Holes in SrYAl3O7 (Cmm2) was studied in HSE06 with spin–orbit coupling (remark: The holes are so heavy that they may hop rather than move in bands, which the calculation assumes), where its Seebeck coefficient S at room temperature and doping concentration 1e+18 cm⁻³ equals 705 uV/K, its Seebeck coefficient S at room temperature and doping concentration 1e+19 cm⁻³ equals 506 uV/K, its Seebeck coefficient S at room temperature and doping concentration 1e+20 cm⁻³ equals 308 uV/K and its Seebeck coefficient S at room temperature and doping concentration 1e+21 cm⁻³ equals 114 uV/K.
Within r2SCAN with spin–orbit coupling, CB electrons in triclinic BiZrO$_{4}$ (P$\bar{1}$, no. 2) is found to have a Seebeck coefficient S at room temperature and doping concentration 1e+18 cm⁻³ of -511 uV/K, a Seebeck coefficient S at room temperature and doping concentration 1e+19 cm⁻³ of -315 uV/K, a Seebeck coefficient S at room temperature and doping concentration 1e+20 cm⁻³ of -137 uV/K and a Seebeck coefficient S at room temperature and doping concentration 1e+21 cm⁻³ of -33 uV/K.
Within HSE06 with spin–orbit coupling, CB electrons in orthorhombic IrSbSe (Pca2$_{1}$, no. 29) is found to have a Seebeck coefficient S at room temperature and doping concentration 1e+18 cm⁻³ of -435 uV/K, a Seebeck coefficient S at room temperature and doping concentration 1e+19 cm⁻³ of -242 uV/K, a Seebeck coefficient S at room temperature and doping concentration 1e+20 cm⁻³ of -85 uV/K and a Seebeck coefficient S at room temperature and doping concentration 1e+21 cm⁻³ of -47 uV/K.
Hole carriers in orthorhombic ordered Mg$_{0.5}$Zn$_{0.5}$Te (Pmn2$_{1}$, no. 31) was studied in HSE06 with spin–orbit coupling, where its Seebeck coefficient S at room temperature and doping concentration 1e+18 cm⁻³ equals 478 uV/K, its Seebeck coefficient S at room temperature and doping concentration 1e+19 cm⁻³ equals 288 uV/K, its Seebeck coefficient S at room temperature and doping concentration 1e+20 cm⁻³ equals 126 uV/K and its Seebeck coefficient S at room temperature and doping concentration 1e+21 cm⁻³ equals 32 uV/K.
Within HSE06 with spin–orbit coupling, CB electrons in orthorhombic La$_{2}$ZnSnS$_{5}$ (Cmc2$_{1}$, no. 36) is found to have a Seebeck coefficient S at room temperature and doping concentration 1e+18 cm⁻³ of -488 uV/K, a Seebeck coefficient S at room temperature and doping concentration 1e+19 cm⁻³ of -292 uV/K, a Seebeck coefficient S at room temperature and doping concentration 1e+20 cm⁻³ of -117 uV/K and a Seebeck coefficient S at room temperature and doping concentration 1e+21 cm⁻³ of -19 uV/K.
CB electrons in cubic Na$_{2}$HgPb (F$\bar{4}$3m, no. 216) was studied in HSE06 with spin–orbit coupling, where its Seebeck coefficient S at room temperature and doping concentration 1e+18 cm⁻³ equals -24 uV/K, its Seebeck coefficient S at room temperature and doping concentration 1e+19 cm⁻³ equals -24 uV/K, its Seebeck coefficient S at room temperature and doping concentration 1e+20 cm⁻³ equals -26 uV/K and its Seebeck coefficient S at room temperature and doping concentration 1e+21 cm⁻³ equals -32 uV/K.
Holes in BaIn2Te4 (Cccm) was studied in r2SCAN with spin–orbit coupling (remark: The undoped crystal's own electrons and holes change the coefficient by 10 μV/K or more up to 10¹⁸ per cm³ at 900 K, and the second set's often at heavier doping and lower temperature too. Those values hang on the gap, and on giving electrons and holes the same relaxation time. r2SCAN usually makes a gap too narrow. HSE06 gives these bands a gap of 1.40 eV), where its Seebeck coefficient S at room temperature and doping concentration 1e+18 cm⁻³ equals 555 uV/K, its Seebeck coefficient S at room temperature and doping concentration 1e+19 cm⁻³ equals 358 uV/K, its Seebeck coefficient S at room temperature and doping concentration 1e+20 cm⁻³ equals 172 uV/K and its Seebeck coefficient S at room temperature and doping concentration 1e+21 cm⁻³ equals 45 uV/K.
Hole carriers in beta-Cd$_{3}$TeO$_{6}$ was studied in r2SCAN with spin–orbit coupling (remark: The undoped crystal's own electrons and holes change the coefficient by 10 μV/K or more up to 10¹⁸ per cm³ at 900 K, and the second set's often at heavier doping and lower temperature too. Those values hang on the gap, and on giving electrons and holes the same relaxation time. r2SCAN usually makes a gap too narrow. HSE06 gives these bands a gap of 2.44 eV), where its Seebeck coefficient S at room temperature and doping concentration 1e+18 cm⁻³ equals 765 uV/K, its Seebeck coefficient S at room temperature and doping concentration 1e+19 cm⁻³ equals 567 uV/K, its Seebeck coefficient S at room temperature and doping concentration 1e+20 cm⁻³ equals 368 uV/K and its Seebeck coefficient S at room temperature and doping concentration 1e+21 cm⁻³ equals 171 uV/K.
Within HSE06, hole carriers in zircon-type SmVO$_{4}$ is found to have a Seebeck coefficient S at room temperature and doping concentration 1e+18 cm⁻³ of 748 uV/K, a Seebeck coefficient S at room temperature and doping concentration 1e+19 cm⁻³ of 550 uV/K, a Seebeck coefficient S at room temperature and doping concentration 1e+20 cm⁻³ of 354 uV/K and a Seebeck coefficient S at room temperature and doping concentration 1e+21 cm⁻³ of 177 uV/K.
Within r2SCAN with spin–orbit coupling, electrons in monoclinic SiAs (C2/m) (remark: The undoped crystal's own electrons and holes change the coefficient by 10 μV/K or more up to 10¹⁸ per cm³ at 900 K, and the second set's often at heavier doping and lower temperature too. Those values hang on the gap, and on giving electrons and holes the same relaxation time. r2SCAN usually makes a gap too narrow. HSE06 gives these bands a gap of 1.51 eV) is found to have a Seebeck coefficient S at room temperature and doping concentration 1e+18 cm⁻³ of -477 uV/K, a Seebeck coefficient S at room temperature and doping concentration 1e+19 cm⁻³ of -284 uV/K, a Seebeck coefficient S at room temperature and doping concentration 1e+20 cm⁻³ of -136 uV/K and a Seebeck coefficient S at room temperature and doping concentration 1e+21 cm⁻³ of -64 uV/K.
Within HSE06 with spin–orbit coupling, holes in PtTi3S8 (R-3m) is found to have a Seebeck coefficient S at room temperature and doping concentration 1e+18 cm⁻³ of 443 uV/K, a Seebeck coefficient S at room temperature and doping concentration 1e+19 cm⁻³ of 256 uV/K, a Seebeck coefficient S at room temperature and doping concentration 1e+20 cm⁻³ of 124 uV/K and a Seebeck coefficient S at room temperature and doping concentration 1e+21 cm⁻³ of 32 uV/K.
Within HSE06 with spin–orbit coupling, hole carriers in orthorhombic La$_{6}$BO$_{6}$N$_{3}$ (Cmcm, no. 63) is found to have a Seebeck coefficient S at room temperature and doping concentration 1e+18 cm⁻³ of 672 uV/K, a Seebeck coefficient S at room temperature and doping concentration 1e+19 cm⁻³ of 474 uV/K, a Seebeck coefficient S at room temperature and doping concentration 1e+20 cm⁻³ of 276 uV/K and a Seebeck coefficient S at room temperature and doping concentration 1e+21 cm⁻³ of 71 uV/K.
Within HSE06, CB electrons in hexagonal DyCuPb (P6$_{3}$mc, no. 186) is found to have a Seebeck coefficient S at room temperature and doping concentration 1e+18 cm⁻³ of -11 uV/K, a Seebeck coefficient S at room temperature and doping concentration 1e+19 cm⁻³ of -11 uV/K, a Seebeck coefficient S at room temperature and doping concentration 1e+20 cm⁻³ of -11 uV/K and a Seebeck coefficient S at room temperature and doping concentration 1e+21 cm⁻³ of -11 uV/K.
P-type transport in Ca1 N2 Sn1 (R-3m) was studied in r2SCAN with spin–orbit coupling, where its Seebeck coefficient S at room temperature and doping concentration 1e+18 cm⁻³ equals 680 uV/K, its Seebeck coefficient S at room temperature and doping concentration 1e+19 cm⁻³ equals 483 uV/K, its Seebeck coefficient S at room temperature and doping concentration 1e+20 cm⁻³ equals 292 uV/K and its Seebeck coefficient S at room temperature and doping concentration 1e+21 cm⁻³ equals 128 uV/K.
Within r2SCAN with spin–orbit coupling, CB electrons in orthorhombic PdPS (Pbcn, no. 60) (remark: The undoped crystal's own electrons and holes change the coefficient by 10 μV/K or more up to 10¹⁸ per cm³ at 900 K, and the second set's often at heavier doping and lower temperature too. Those values hang on the gap, and on giving electrons and holes the same relaxation time. r2SCAN usually makes a gap too narrow. HSE06 gives these bands a gap of 1.80 eV) is found to have a Seebeck coefficient S at room temperature and doping concentration 1e+18 cm⁻³ of -602 uV/K, a Seebeck coefficient S at room temperature and doping concentration 1e+19 cm⁻³ of -405 uV/K, a Seebeck coefficient S at room temperature and doping concentration 1e+20 cm⁻³ of -211 uV/K and a Seebeck coefficient S at room temperature and doping concentration 1e+21 cm⁻³ of -50 uV/K.
CB electrons in orthorhombic ordered Mg$_{0.5}$Cd$_{0.5}$Te (Pmn2$_{1}$, no. 31) was studied in HSE06 with spin–orbit coupling, where its Seebeck coefficient S at room temperature and doping concentration 1e+18 cm⁻³ equals -258 uV/K, its Seebeck coefficient S at room temperature and doping concentration 1e+19 cm⁻³ equals -97 uV/K and its Seebeck coefficient S at room temperature and doping concentration 1e+20 cm⁻³ equals -25 uV/K.